{"formula": "MoOCl4 adsorbed on α-quartz SiO2(0001) with 9.7 geminal silanols per nm²", "case": "coverage 0.70 per nm², intact", "xc": "r²SCAN+rVV10", "shortest adsorbate–surface Mo–O distance [Å]": 2.47, "shortest donor-H-to-acceptor distance in O-H···Cl hydrogen bonds from the surface [Å]": 2.23, "largest change in d(Mo–Cl) from the free to the adsorbed molecule [Å]": 0.061, "largest change in d(Mo–O) from the free to the adsorbed molecule [Å]": 0.000}
{"formula": "MoOCl4 on O-precovered Ru(0001) (quarter monolayer, hcp hollows, 2×2 periodicity)", "case": "coverage 0.99 per nm², intact", "xc": "rev-vdW-DF2", "remark": "at best metastable, as a reacted form is lower in r2SCAN+rVV10", "shortest adsorbate–surface Mo–O distance [Å]": 2.07}
{"formula": "MoOCl4/(2×2)-O/Ir(111) with a quarter monolayer of fcc-site O", "case": "coverage 0.98 per nm², intact", "xc": "vdW-DF2", "remark": "at best metastable, as a reacted form is lower in r2SCAN+rVV10", "shortest adsorbate–surface Mo–O distance [Å]": 2.16}
{"formula": "MoF6 on the hydroxylated (0001) face of alpha-phase Al2O3 bearing 15.3 bridging OH nm⁻²", "case": "coverage 0.73 per nm², intact", "xc": "r²SCAN+rVV10", "remark": "a bond of the surface opens", "shortest adsorbate–surface Mo–O distance [Å]": 1.95, "shortest donor-H-to-acceptor distance in O-H···F hydrogen bonds from the surface [Å]": 1.77, "largest change in d(Mo–F) from the free to the adsorbed molecule [Å]": 0.100}
{"formula": "Mo(NtBu)2(NMe2)2 adsorbed on Mo(110), with half a layer of O in threefold hollows (2×1)", "case": "coverage 0.55 per nm², intact", "xc": "r²SCAN+rVV10", "shortest adsorbate–surface Mo–O distance [Å]": 2.25, "shortest adsorbate–surface N–Mo distance [Å]": 2.33, "largest change in d(Mo–N) from the free to the adsorbed molecule [Å]": 0.214, "largest change in d(C–N) from the free to the adsorbed molecule [Å]": 0.036}